First-principles data

Crystal & Space group & System & Theory & Remark & Result \\
\hline
Ga2Rh2Sn & P-3m1, no. 164 & - & HISS & without LO-TO splitting & top zone-centre optical mode 235 cm⁻¹ \\
PtSe6SnTi & Cm, no. 8 & cell parameters taken from TiSnPtS6 & r2SCAN+rVV10 & - & ⟨dNN⟩ 2.508 Å; mean distance between the selenium site and the 3 closest atoms 2.560 Å \\
GaO3Sc & R-3, no. 148 & - & MACE-MPA-0 (machine-learned potential) & without LO-TO splitting & top zone-centre optical mode 634 cm⁻¹ \\
Al2GaInN4 & C2/m, no. 12 & uniaxial strain ∥ [001]: -0.75% & DFT-HSE06 & - & calculated minimum vertical band gap 3.522 eV; elastic strain energy 0.653 meV per atom; applied uniaxial stress (σ > 0 for tension) -2.857 GPa \\
Co2NiCu4 & P1 & - & DFT-PBEsol & - & formation energy 0.11 eV per atom \\
Pu2C3-type yttrium sesquicarbide & - & - & DFT-PBEsol & - & near-Fermi-level density of states (DOS, window half-width ≈ 0.4 eV) 0.357 states/eV per atom \\
C6H14Te5 & C2, no. 5 & 3 GPa & rVV10 & - & calculated bandgap 1.67 eV \\
CdMg2Se5Zn2 & I-4m2, no. 119 & - & B3PW91 & - & calculated bandgap 2.93 eV \\